Relaxed structures from a DFT study of Co on Nb's site at the 1/2⟨111⟩ edge dislocation in Nb (Im-3m)

They can include metastable forms and reference structures, such as a clean host or a free molecule. Learned potentials proposed many of the starting structures, and made any amorphous part.

The defect in the dipole's cell (CoNb413), relaxed in PBEsol with the first 233 atoms held:
414
Lattice="32.6508 0 0 0.5205 27.8185 -2.6723 0 0 8.0168" pbc="T T T"
Nb 3.41 17.716 -1.375
Nb 6.192 17.789 -1.361
Nb 11.954 26.943 -1.353
Nb 9.033 27.004 -1.351
Nb 8.995 17.804 -1.336
Nb 3.279 22.367 -1.34
Nb 6.155 22.422 -1.344
Nb 9.017 22.437 -1.348
Nb 32.827 26.71 -1.335
Nb 3.171 26.859 -1.346
Nb 6.121 26.969 -1.348
Nb 3.302 5.685 -0.053
Nb 6.39 5.885 -0.086
Nb 30.233 0.993 -0.014
Nb 0.581 1.146 -0.026
Nb 15.481 1.141 0.003
Nb 3.584 1.307 -0.032
Nb 12.477 1.31 0.004
Nb 6.557 1.438 -0.029
Nb 9.505 1.443 -0.002
Nb 21.5 5.403 -0.008
Nb 24.36 5.384 -0.013
Nb 27.224 5.407 -0.016
Nb 18.624 5.462 0.002
Nb 30.104 5.469 -0.021
Nb 0.351 5.561 -0.037
Nb 15.724 5.557 0.021
Nb 12.765 5.692 0.037
Nb 29.946 10.129 0.016
Nb 32.67 10.267 0.012
Nb 2.693 10.448 0
Nb 13.425 10.468 -0.014
Nb 5.356 10.669 -0.003
Nb 10.761 10.688 -0.009
Nb 8.059 10.792 -0.005
Nb 2.559 15.285 -0.034
Nb 5.293 15.411 -0.029
Nb 10.831 15.423 0.014
Nb 8.061 15.461 -0.008
Nb 2.405 20.04 -0.023
Nb 5.227 20.105 -0.019
Nb 8.063 20.132 -0.009
Nb 10.899 20.116 -0.001
Nb 2.25 24.59 0.007
Nb 5.172 24.683 -0.001
Nb 8.065 24.728 -0.011
Nb 10.952 24.707 -0.021
Nb 9.659 5.895 0.06
Nb 4.67 8.166 1.25
Nb 7.227 8.385 1.241
Nb 20.5 3.145 1.339
Nb 23.394 3.094 1.328
Nb 26.281 3.11 1.319
Nb 17.57 3.249 1.349
Nb 29.187 3.184 1.31
Nb 32.135 3.3 1.299
Nb 2.482 3.455 1.286
Nb 5.515 3.633 1.29
Nb 8.533 3.694 1.328
Nb 20.587 7.726 1.312
Nb 23.418 7.691 1.316
Nb 26.255 7.699 1.328
Nb 29.085 7.746 1.334
Nb 17.778 7.8 1.318
Nb 31.895 7.833 1.331
Nb 15.009 7.916 1.344
Nb 2.006 7.959 1.305
Nb 1.711 12.812 1.332
Nb 4.395 12.996 1.317
Nb 12.624 12.958 1.338
Nb 7.131 13.103 1.322
Nb 9.905 13.091 1.343
Nb 1.579 17.634 1.296
Nb 4.333 17.747 1.3
Nb 7.125 17.8 1.319
Nb 9.928 17.796 1.343
Nb 1.353 22.313 1.34
Nb 4.239 22.39 1.33
Nb 7.11 22.431 1.327
Nb 9.97 22.432 1.323
Nb 1.178 26.762 1.334
Nb 4.16 26.903 1.324
Nb 12.938 26.906 1.319
Nb 7.095 26.991 1.324
Nb 10.002 26.994 1.32
Nb 14.587 3.4 1.363
Nb 11.556 3.588 1.361
Nb 12.324 8.103 1.392
Nb 9.76 8.363 1.449
Nb 1.583 1.199 2.643
Nb 4.579 1.356 2.639
Nb 7.54 1.46 2.65
Nb 31.067 5.497 2.647
Nb 1.327 5.598 2.631
Nb 4.307 5.744 2.611
Nb 7.445 5.911 2.619
Nb 0.761 15.171 2.644
Nb 3.465 15.334 2.638
Nb 6.213 15.436 2.649
Nb 3.344 20.066 2.65
Nb 11.918 24.685 2.648
Nb 31.23 1.042 2.654
Nb 13.477 1.254 2.675
Nb 10.491 1.409 2.674
Nb 19.585 5.438 2.669
Nb 22.454 5.392 2.662
Nb 25.314 5.388 2.658
Nb 28.182 5.424 2.655
Nb 16.697 5.521 2.687
Nb 13.761 5.641 2.702
Nb 10.708 5.841 2.738
Nb 30.86 10.171 2.688
Nb 0.913 10.322 2.68
Nb 14.311 10.4 2.653
Nb 3.578 10.52 2.668
Nb 11.655 10.622 2.663
Nb 6.257 10.727 2.669
Nb 8.96 10.781 2.669
Nb 11.748 15.392 2.689
Nb 8.987 15.458 2.673
Nb 6.172 20.118 2.656
Nb 9.008 20.131 2.667
Nb 32.925 24.504 2.688
Nb 3.228 24.626 2.676
Nb 6.139 24.705 2.668
Nb 9.026 24.729 2.659
Nb 5.519 8.267 3.889
Nb 21.468 3.121 4.008
Nb 24.356 3.092 3.997
Nb 27.246 3.13 3.988
Nb 18.552 3.208 4.018
Nb 30.165 3.218 3.98
Nb 0.478 3.348 3.967
Nb 15.587 3.345 4.031
Nb 3.492 3.516 3.958
Nb 12.568 3.525 4.036
Nb 6.523 3.672 3.973
Nb 9.539 3.677 4.014
Nb 21.529 7.71 3.985
Nb 24.364 7.689 3.992
Nb 27.2 7.711 4.003
Nb 18.711 7.77 3.987
Nb 30.025 7.771 4.008
Nb 0.172 7.871 3.996
Nb 15.926 7.873 4.006
Nb 2.905 8.016 3.965
Nb 13.208 8.029 4.043
Nb 8.07 8.384 3.988
Nb 32.579 12.689 4.011
Nb 2.602 12.876 4
Nb 5.299 13.046 3.986
Nb 8.057 13.111 4.001
Nb 10.819 13.059 4.019
Nb 2.492 17.678 3.969
Nb 5.261 17.772 3.977
Nb 8.06 17.805 4
Nb 10.86 17.782 4.021
Nb 2.317 22.342 4.008
Nb 5.198 22.408 4.001
Nb 8.063 22.436 3.999
Nb 10.923 22.423 3.994
Nb 31.825 26.657 4.012
Nb 2.176 26.812 4.002
Nb 5.144 26.94 3.997
Nb 13.928 26.86 3.991
Nb 8.065 27.003 3.995
Nb 10.976 26.972 3.992
Nb 10.613 8.295 4.126
Nb 29.24 0.946 5.333
Nb 32.231 1.093 5.322
Nb 14.479 1.197 5.348
Nb 2.585 1.254 5.315
Nb 5.571 1.402 5.312
Nb 11.483 1.362 5.349
Nb 8.523 1.462 5.334
Nb 20.543 5.418 5.339
Nb 23.407 5.386 5.333
Nb 26.268 5.395 5.329
Nb 29.142 5.445 5.326
Nb 32.032 5.528 5.313
Nb 2.31 5.639 5.299
Nb 5.342 5.82 5.266
Nb 15.199 10.337 5.321
Nb 1.804 10.383 5.349
Nb 12.541 10.544 5.335
Nb 4.464 10.599 5.34
Nb 9.86 10.743 5.339
Nb 7.158 10.771 5.339
Nb 1.658 15.23 5.313
Nb 4.376 15.377 5.312
Nb 7.136 15.454 5.328
Nb 1.47 20.009 5.324
Nb 4.285 20.088 5.324
Nb 7.117 20.128 5.332
Nb 9.954 20.126 5.343
Nb 4.203 24.656 5.346
Nb 7.102 24.72 5.337
Nb 9.988 24.722 5.328
Nb 17.661 5.49 5.352
Nb 14.746 5.596 5.37
Nb 11.752 5.76 5.393
Nb 8.58 5.912 5.356
Nb 31.768 10.217 5.36
Nb 9.91 15.445 5.353
Nb 1.266 24.55 5.356
Nb 31.147 3.257 6.648
Nb 1.477 3.4 6.634
Nb 4.504 3.579 6.631
Nb 3.794 8.084 6.621
Nb 6.368 8.347 6.551
Nb 22.432 3.104 6.676
Nb 25.318 3.097 6.667
Nb 19.529 3.174 6.687
Nb 28.215 3.155 6.657
Nb 16.581 3.294 6.699
Nb 13.58 3.459 6.709
Nb 10.547 3.64 6.699
Nb 7.53 3.692 6.659
Nb 19.647 7.746 6.658
Nb 22.473 7.699 6.658
Nb 25.31 7.691 6.669
Nb 28.143 7.726 6.677
Nb 16.848 7.834 6.669
Nb 30.961 7.8 6.679
Nb 1.093 7.912 6.66
Nb 14.101 7.968 6.701
Nb 8.903 8.386 6.742
Nb 0.82 12.751 6.68
Nb 3.497 12.938 6.667
Nb 11.725 13.014 6.689
Nb 6.211 13.083 6.66
Nb 8.982 13.107 6.681
Nb 11.458 8.194 6.768
Nb 22.566 17.071 -1.352
Nb 25.251 17.095 -1.35
Nb 27.936 17.25 -1.357
Nb 19.89 17.278 -1.355
Nb 30.609 17.434 -1.369
Nb 0.66 17.589 -1.376
Nb 23.942 21.876 -1.371
Nb 20.749 22.008 -1.391
Nb 17.708 22.227 -1.374
Nb 14.77 22.349 -1.365
Nb 11.883 22.415 -1.353
Nb 17.951 26.625 -1.357
Nb 14.939 26.804 -1.356
Nb 17.232 17.5 -1.336
Nb 14.542 17.662 -1.32
Nb 11.788 17.764 -1.319
Nb 27.131 22.012 -1.306
Nb 30.128 22.161 -1.319
Nb 33.042 22.273 -1.329
Nb 23.885 26.344 -1.334
Nb 20.943 26.435 -1.347
Nb 26.839 26.42 -1.319
Nb 29.828 26.559 -1.324
Nb 21.77 19.456 -0.088
Nb 21.436 0.846 0.004
Nb 24.34 0.809 -0.003
Nb 27.265 0.873 -0.008
Nb 18.49 0.966 0.003
Nb 21.58 10.047 -0.039
Nb 24.377 10.021 -0.019
Nb 27.175 10.047 0.002
Nb 18.81 10.135 -0.044
Nb 16.092 10.277 -0.031
Nb 24.397 14.721 -0.026
Nb 21.631 14.774 -0.038
Nb 27.13 14.795 -0.016
Nb 18.909 14.927 -0.028
Nb 29.823 14.949 -0.022
Nb 16.246 15.132 -0.001
Nb 32.506 15.119 -0.028
Nb 13.563 15.305 0.014
Nb 19.223 19.787 -0.041
Nb 29.502 19.801 0.01
Nb 32.251 19.929 -0.014
Nb 16.506 19.967 -0.015
Nb 13.717 20.07 -0.001
Nb 22.905 24.096 -0.013
Nb 25.916 24.146 0.011
Nb 19.888 24.262 -0.036
Nb 28.941 24.304 0.028
Nb 16.857 24.477 -0.043
Nb 31.94 24.46 0.02
Nb 13.875 24.628 -0.033
Nb 24.272 19.469 0.101
Nb 26.842 19.601 0.077
Nb 20.698 12.443 1.288
Nb 23.46 12.374 1.305
Nb 26.229 12.396 1.326
Nb 28.973 12.488 1.338
Nb 17.975 12.583 1.298
Nb 31.678 12.639 1.337
Nb 15.297 12.768 1.317
Nb 23.437 17.086 1.336
Nb 20.758 17.177 1.321
Nb 26.136 17.156 1.314
Nb 28.824 17.327 1.313
Nb 18.119 17.44 1.337
Nb 31.505 17.489 1.303
Nb 15.439 17.616 1.348
Nb 21.854 21.84 1.284
Nb 18.697 22.164 1.291
Nb 15.73 22.316 1.299
Nb 12.838 22.399 1.315
Nb 21.931 26.379 1.326
Nb 24.864 26.355 1.347
Nb 18.959 26.551 1.321
Nb 30.83 26.611 1.344
Nb 15.945 26.743 1.318
Nb 12.706 17.738 1.355
Nb 25.138 21.95 1.355
Nb 28.164 22.08 1.37
Nb 31.101 22.203 1.353
Nb 27.831 26.465 1.353
Nb 22.51 10.035 2.638
Nb 19.728 10.102 2.627
Nb 16.99 10.228 2.635
Nb 22.545 14.745 2.637
Nb 19.819 14.88 2.641
Nb 30.716 15.008 2.647
Co 22.593 19.247 2.617
Nb 20.185 19.703 2.599
Nb 17.437 19.928 2.644
Nb 20.917 24.17 2.631
Nb 17.866 24.411 2.628
Nb 14.86 24.586 2.637
Nb 22.407 0.823 2.675
Nb 25.311 0.823 2.668
Nb 19.481 0.913 2.678
Nb 28.249 0.908 2.665
Nb 16.493 1.075 2.678
Nb 25.31 10.025 2.661
Nb 28.102 10.073 2.679
Nb 25.303 14.743 2.65
Nb 28.027 14.849 2.653
Nb 17.139 15.074 2.665
Nb 14.462 15.254 2.683
Nb 24.992 19.508 2.74
Nb 27.667 19.693 2.706
Nb 30.389 19.85 2.67
Nb 0.526 19.968 2.653
Nb 14.656 20.044 2.668
Nb 11.843 20.107 2.673
Nb 23.899 24.083 2.675
Nb 26.924 24.195 2.705
Nb 29.947 24.362 2.704
Nb 22.819 21.793 3.884
Nb 19.702 22.105 3.937
Nb 21.614 12.412 3.965
Nb 24.382 12.373 3.986
Nb 27.149 12.417 4.002
Nb 18.88 12.535 3.964
Nb 29.88 12.534 4.01
Nb 16.19 12.707 3.982
Nb 13.517 12.896 4.003
Nb 24.379 17.05 3.978
Nb 21.688 17.167 3.967
Nb 27.043 17.196 3.976
Nb 19.01 17.37 3.991
Nb 29.714 17.378 3.977
Nb 32.409 17.54 3.97
Nb 16.339 17.568 4.012
Nb 13.628 17.703 4.027
Nb 29.147 22.122 4.039
Nb 32.076 22.236 4.022
Nb 16.713 22.276 3.964
Nb 13.803 22.377 3.983
Nb 22.903 26.353 4.006
Nb 25.843 26.376 4.025
Nb 19.955 26.493 3.997
Nb 28.823 26.507 4.022
Nb 16.947 26.687 3.988
Nb 26.103 21.941 4.053
Nb 20.939 19.61 5.193
Nb 23.372 0.81 5.343
Nb 26.285 0.846 5.337
Nb 17.495 1.016 5.349
Nb 23.442 10.023 5.317
Nb 26.244 10.032 5.34
Nb 20.65 10.072 5.301
Nb 17.895 10.178 5.303
Nb 23.459 14.729 5.319
Nb 20.715 14.815 5.311
Nb 26.227 14.754 5.332
Nb 28.929 14.893 5.323
Nb 18.028 15.004 5.329
Nb 31.612 15.062 5.317
Nb 15.356 15.194 5.349
Nb 23.457 19.397 5.292
Nb 18.325 19.864 5.292
Nb 31.326 19.889 5.333
Nb 15.58 20.011 5.334
Nb 12.781 20.092 5.345
Nb 21.903 24.133 5.315
Nb 24.899 24.108 5.343
Nb 18.881 24.341 5.306
Nb 15.861 24.535 5.305
Nb 12.896 24.661 5.317
Nb 20.461 0.873 5.351
Nb 29.025 10.1 5.355
Nb 12.657 15.353 5.362
Nb 25.993 19.51 5.424
Nb 28.597 19.739 5.361
Nb 27.933 24.243 5.375
Nb 30.948 24.409 5.371
Nb 22.536 12.39 6.642
Nb 19.781 12.478 6.633
Nb 17.079 12.642 6.648
Nb 25.312 12.372 6.665
Nb 28.065 12.447 6.679
Nb 30.782 12.582 6.683
Nb 14.407 12.83 6.667

The defect in the dipole's cell (CoNb413), relaxed in PBEsol with the first 234 atoms held:
414
Lattice="32.6508 0 0 0.5205 27.8185 -2.6723 0 0 8.0168" pbc="T T T"
Nb 3.41 17.716 -1.375
Nb 6.192 17.789 -1.361
Nb 11.879 22.409 -1.353
Nb 14.924 26.809 -1.356
Nb 11.954 26.943 -1.353
Nb 9.033 27.004 -1.351
Nb 8.995 17.804 -1.336
Nb 11.789 17.762 -1.32
Nb 3.279 22.367 -1.34
Nb 6.155 22.422 -1.344
Nb 9.017 22.437 -1.348
Nb 32.827 26.71 -1.335
Nb 3.171 26.859 -1.346
Nb 6.121 26.969 -1.348
Nb 3.302 5.685 -0.053
Nb 6.39 5.885 -0.086
Nb 30.233 0.993 -0.014
Nb 0.581 1.146 -0.026
Nb 15.481 1.141 0.003
Nb 3.584 1.307 -0.032
Nb 12.477 1.31 0.004
Nb 6.557 1.438 -0.029
Nb 9.505 1.443 -0.002
Nb 21.5 5.403 -0.008
Nb 24.36 5.384 -0.013
Nb 27.224 5.407 -0.016
Nb 18.624 5.462 0.002
Nb 30.104 5.469 -0.021
Nb 0.351 5.561 -0.037
Nb 15.724 5.557 0.021
Nb 12.765 5.692 0.037
Nb 16.091 10.279 -0.03
Nb 32.67 10.267 0.012
Nb 2.693 10.448 0
Nb 13.425 10.468 -0.014
Nb 5.356 10.669 -0.003
Nb 10.761 10.688 -0.009
Nb 8.059 10.792 -0.005
Nb 2.559 15.285 -0.034
Nb 5.293 15.411 -0.029
Nb 10.831 15.423 0.014
Nb 8.061 15.461 -0.008
Nb 2.405 20.04 -0.023
Nb 5.227 20.105 -0.019
Nb 8.063 20.132 -0.009
Nb 10.899 20.116 -0.001
Nb 2.25 24.59 0.007
Nb 5.172 24.683 -0.001
Nb 8.065 24.728 -0.011
Nb 10.952 24.707 -0.021
Nb 9.659 5.895 0.06
Nb 4.67 8.166 1.25
Nb 7.227 8.385 1.241
Nb 20.5 3.145 1.339
Nb 23.394 3.094 1.328
Nb 26.281 3.11 1.319
Nb 17.57 3.249 1.349
Nb 29.187 3.184 1.31
Nb 32.135 3.3 1.299
Nb 2.482 3.455 1.286
Nb 5.515 3.633 1.29
Nb 8.533 3.694 1.328
Nb 20.587 7.726 1.312
Nb 23.418 7.691 1.316
Nb 26.255 7.699 1.328
Nb 29.085 7.746 1.334
Nb 17.778 7.8 1.318
Nb 31.895 7.833 1.331
Nb 15.009 7.916 1.344
Nb 2.006 7.959 1.305
Nb 1.711 12.812 1.332
Nb 4.395 12.996 1.317
Nb 12.624 12.958 1.338
Nb 7.131 13.103 1.322
Nb 9.905 13.091 1.343
Nb 4.333 17.747 1.3
Nb 7.125 17.8 1.319
Nb 9.928 17.796 1.343
Nb 4.239 22.39 1.33
Nb 7.11 22.431 1.327
Nb 9.97 22.432 1.323
Nb 1.178 26.762 1.334
Nb 4.16 26.903 1.324
Nb 12.938 26.906 1.319
Nb 7.095 26.991 1.324
Nb 10.002 26.994 1.32
Nb 14.587 3.4 1.363
Nb 11.556 3.588 1.361
Nb 12.324 8.103 1.392
Nb 9.76 8.363 1.449
Nb 1.583 1.199 2.643
Nb 4.579 1.356 2.639
Nb 7.54 1.46 2.65
Nb 31.067 5.497 2.647
Nb 1.327 5.598 2.631
Nb 4.307 5.744 2.611
Nb 7.445 5.911 2.619
Nb 3.465 15.334 2.638
Nb 6.213 15.436 2.649
Nb 3.344 20.066 2.65
Nb 11.918 24.685 2.648
Nb 31.23 1.042 2.654
Nb 16.484 1.085 2.673
Nb 13.477 1.254 2.675
Nb 10.491 1.409 2.674
Nb 19.585 5.438 2.669
Nb 22.454 5.392 2.662
Nb 25.314 5.388 2.658
Nb 28.182 5.424 2.655
Nb 16.697 5.521 2.687
Nb 13.761 5.641 2.702
Nb 10.708 5.841 2.738
Nb 30.86 10.171 2.688
Nb 0.913 10.322 2.68
Nb 14.311 10.4 2.653
Nb 3.578 10.52 2.668
Nb 11.655 10.622 2.663
Nb 6.257 10.727 2.669
Nb 8.96 10.781 2.669
Nb 11.748 15.392 2.689
Nb 8.987 15.458 2.673
Nb 6.172 20.118 2.656
Nb 9.008 20.131 2.667
Nb 11.842 20.102 2.672
Nb 3.228 24.626 2.676
Nb 6.139 24.705 2.668
Nb 9.026 24.729 2.659
Nb 5.519 8.267 3.889
Nb 21.468 3.121 4.008
Nb 24.356 3.092 3.997
Nb 27.246 3.13 3.988
Nb 18.552 3.208 4.018
Nb 30.165 3.218 3.98
Nb 0.478 3.348 3.967
Nb 15.587 3.345 4.031
Nb 3.492 3.516 3.958
Nb 12.568 3.525 4.036
Nb 6.523 3.672 3.973
Nb 9.539 3.677 4.014
Nb 21.529 7.71 3.985
Nb 24.364 7.689 3.992
Nb 27.2 7.711 4.003
Nb 18.711 7.77 3.987
Nb 30.025 7.771 4.008
Nb 0.172 7.871 3.996
Nb 15.926 7.873 4.006
Nb 2.905 8.016 3.965
Nb 13.208 8.029 4.043
Nb 8.07 8.384 3.988
Nb 2.602 12.876 4
Nb 13.518 12.897 4.004
Nb 5.299 13.046 3.986
Nb 8.057 13.111 4.001
Nb 10.819 13.059 4.019
Nb 2.492 17.678 3.969
Nb 5.261 17.772 3.977
Nb 8.06 17.805 4
Nb 10.86 17.782 4.021
Nb 2.317 22.342 4.008
Nb 5.198 22.408 4.001
Nb 8.063 22.436 3.999
Nb 10.923 22.423 3.994
Nb 2.176 26.812 4.002
Nb 5.144 26.94 3.997
Nb 13.928 26.86 3.991
Nb 8.065 27.003 3.995
Nb 10.976 26.972 3.992
Nb 10.613 8.295 4.126
Nb 29.24 0.946 5.333
Nb 32.231 1.093 5.322
Nb 14.479 1.197 5.348
Nb 2.585 1.254 5.315
Nb 5.571 1.402 5.312
Nb 11.483 1.362 5.349
Nb 8.523 1.462 5.334
Nb 20.543 5.418 5.339
Nb 23.407 5.386 5.333
Nb 26.268 5.395 5.329
Nb 29.142 5.445 5.326
Nb 32.032 5.528 5.313
Nb 2.31 5.639 5.299
Nb 5.342 5.82 5.266
Nb 15.199 10.337 5.321
Nb 1.804 10.383 5.349
Nb 12.541 10.544 5.335
Nb 4.464 10.599 5.34
Nb 9.86 10.743 5.339
Nb 7.158 10.771 5.339
Nb 1.658 15.23 5.313
Nb 4.376 15.377 5.312
Nb 7.136 15.454 5.328
Nb 4.285 20.088 5.324
Nb 7.117 20.128 5.332
Nb 9.954 20.126 5.343
Nb 4.203 24.656 5.346
Nb 7.102 24.72 5.337
Nb 9.988 24.722 5.328
Nb 12.888 24.658 5.317
Nb 17.661 5.49 5.352
Nb 14.746 5.596 5.37
Nb 11.752 5.76 5.393
Nb 8.58 5.912 5.356
Nb 31.768 10.217 5.36
Nb 9.91 15.445 5.353
Nb 12.66 15.353 5.362
Nb 1.266 24.55 5.356
Nb 31.147 3.257 6.648
Nb 1.477 3.4 6.634
Nb 4.504 3.579 6.631
Nb 3.794 8.084 6.621
Nb 6.368 8.347 6.551
Nb 22.432 3.104 6.676
Nb 25.318 3.097 6.667
Nb 19.529 3.174 6.687
Nb 28.215 3.155 6.657
Nb 16.581 3.294 6.699
Nb 13.58 3.459 6.709
Nb 10.547 3.64 6.699
Nb 7.53 3.692 6.659
Nb 19.647 7.746 6.658
Nb 22.473 7.699 6.658
Nb 25.31 7.691 6.669
Nb 28.143 7.726 6.677
Nb 16.848 7.834 6.669
Nb 30.961 7.8 6.679
Nb 1.093 7.912 6.66
Nb 14.101 7.968 6.701
Nb 8.903 8.386 6.742
Nb 0.82 12.751 6.68
Nb 3.497 12.938 6.667
Nb 11.725 13.014 6.689
Nb 6.211 13.083 6.66
Nb 8.982 13.107 6.681
Nb 11.458 8.194 6.768
Nb 22.597 17.124 -1.376
Nb 25.289 17.06 -1.366
Nb 19.911 17.315 -1.351
Nb 27.943 17.253 -1.372
Nb 30.613 17.436 -1.372
Nb 0.664 17.59 -1.377
Nb 23.83 21.774 -1.42
Nb 20.678 22.06 -1.403
Nb 17.678 22.236 -1.382
Nb 14.763 22.347 -1.364
Nb 20.945 26.449 -1.351
Nb 17.943 26.635 -1.359
Nb 17.245 17.517 -1.334
Nb 14.547 17.662 -1.32
Nb 27.113 21.994 -1.31
Nb 30.127 22.164 -1.315
Nb 33.043 22.274 -1.33
Nb 23.886 26.336 -1.339
Nb 26.829 26.401 -1.323
Nb 29.819 26.551 -1.327
Nb 21.823 19.547 -0.162
Nb 19.234 19.813 -0.055
Nb 21.441 0.844 0.002
Nb 24.344 0.808 -0.007
Nb 27.265 0.87 -0.01
Nb 18.49 0.968 0.001
Nb 21.575 10.05 -0.039
Nb 24.374 10.018 -0.019
Nb 27.173 10.047 0.002
Nb 18.807 10.137 -0.042
Nb 29.944 10.134 0.012
Nb 24.378 14.72 -0.019
Nb 21.623 14.776 -0.032
Nb 27.139 14.784 -0.011
Nb 18.927 14.949 -0.017
Nb 29.827 14.946 -0.024
Nb 16.256 15.138 0.001
Nb 32.506 15.12 -0.03
Nb 13.566 15.307 0.016
Nb 24.326 19.386 -0.01
Nb 29.501 19.796 0
Nb 32.252 19.932 -0.019
Nb 16.509 19.971 -0.014
Nb 13.72 20.065 0
Nb 22.892 24.101 -0.023
Nb 25.893 24.123 0.002
Nb 19.873 24.287 -0.036
Nb 28.931 24.292 0.026
Nb 16.845 24.487 -0.042
Nb 31.94 24.459 0.02
Nb 13.869 24.627 -0.03
Nb 26.86 19.578 0.05
Nb 20.691 12.441 1.292
Nb 23.456 12.375 1.306
Nb 26.231 12.385 1.33
Nb 28.975 12.484 1.337
Nb 17.977 12.589 1.302
Nb 31.68 12.637 1.337
Nb 15.3 12.77 1.318
Nb 23.473 17.04 1.319
Nb 26.16 17.126 1.317
Nb 20.79 17.223 1.32
Nb 28.832 17.312 1.309
Nb 18.135 17.446 1.336
Nb 31.507 17.49 1.298
Nb 1.57 17.636 1.295
Nb 24.999 21.88 1.335
Nb 21.756 21.951 1.283
Nb 28.13 22.065 1.35
Nb 18.679 22.185 1.301
Nb 31.101 22.202 1.346
Nb 1.354 22.308 1.337
Nb 15.73 22.314 1.306
Nb 12.84 22.394 1.317
Nb 24.868 26.344 1.338
Nb 21.93 26.395 1.323
Nb 27.829 26.455 1.349
Nb 18.946 26.573 1.313
Nb 30.827 26.607 1.344
Nb 15.934 26.752 1.314
Nb 15.455 17.617 1.35
Nb 12.714 17.735 1.354
Nb 22.508 10.031 2.639
Nb 19.726 10.101 2.63
Nb 16.99 10.228 2.637
Nb 22.545 14.744 2.639
Nb 19.812 14.877 2.644
Nb 30.718 15.005 2.647
Nb 0.752 15.178 2.641
Nb 22.661 19.41 2.595
Nb 20.128 19.73 2.626
Nb 20.883 24.211 2.64
Nb 17.844 24.426 2.627
Nb 14.851 24.589 2.637
Nb 22.411 0.824 2.671
Nb 25.313 0.817 2.665
Nb 19.48 0.922 2.672
Nb 28.249 0.906 2.661
Nb 25.309 10.024 2.662
Nb 28.103 10.069 2.68
Nb 25.314 14.724 2.653
Nb 28.035 14.837 2.655
Nb 17.145 15.076 2.669
Nb 14.467 15.254 2.684
Nb 27.724 19.673 2.718
Nb 17.432 19.924 2.655
Nb 30.414 19.853 2.669
Nb 0.531 19.97 2.652
Nb 14.654 20.038 2.671
Nb 23.896 24.081 2.663
Nb 26.908 24.177 2.683
Nb 29.936 24.353 2.697
Nb 32.93 24.507 2.686
Nb 25.154 19.47 2.798
Nb 21.612 12.413 3.965
Nb 24.381 12.368 3.987
Nb 27.146 12.418 4.005
Nb 18.876 12.535 3.97
Nb 29.879 12.532 4.011
Nb 16.189 12.71 3.986
Nb 32.573 12.697 4.007
Nb 21.661 17.128 3.997
Nb 24.347 17.077 4.009
Nb 27.045 17.2 3.983
Nb 19.022 17.386 4.01
Nb 29.72 17.387 3.979
Nb 32.406 17.542 3.97
Nb 16.349 17.567 4.018
Nb 13.629 17.702 4.027
Nb 22.88 21.796 3.982
Nb 26.13 21.973 4.035
Nb 19.674 22.119 3.964
Nb 29.145 22.123 4.033
Nb 32.072 22.242 4.019
Nb 16.695 22.278 3.968
Nb 13.796 22.372 3.984
Nb 22.915 26.352 3.997
Nb 25.846 26.37 4.016
Nb 19.953 26.502 3.99
Nb 28.823 26.505 4.021
Nb 16.941 26.69 3.988
Nb 31.829 26.661 4.013
Nb 23.38 0.811 5.342
Nb 26.287 0.84 5.337
Nb 20.465 0.876 5.347
Nb 17.491 1.022 5.347
Nb 23.441 10.024 5.318
Nb 26.241 10.034 5.342
Nb 20.649 10.074 5.302
Nb 17.895 10.183 5.305
Nb 23.462 14.726 5.316
Nb 20.724 14.834 5.314
Nb 26.219 14.759 5.329
Nb 28.928 14.898 5.323
Nb 18.038 15.019 5.335
Nb 31.611 15.065 5.317
Co 23.49 19.205 5.312
Nb 21.092 19.649 5.263
Nb 18.363 19.883 5.313
Nb 31.314 19.896 5.333
Nb 1.462 20.005 5.322
Nb 15.591 20.008 5.338
Nb 12.785 20.086 5.345
Nb 21.907 24.13 5.308
Nb 18.856 24.36 5.298
Nb 15.84 24.542 5.306
Nb 29.025 10.102 5.355
Nb 15.364 15.2 5.352
Nb 25.88 19.539 5.409
Nb 28.571 19.753 5.358
Nb 24.884 24.081 5.351
Nb 27.919 24.235 5.373
Nb 30.943 24.41 5.369
Nb 22.53 12.388 6.645
Nb 19.785 12.491 6.638
Nb 25.304 12.376 6.668
Nb 28.064 12.446 6.679
Nb 17.084 12.65 6.652
Nb 30.782 12.583 6.682
Nb 14.41 12.834 6.669
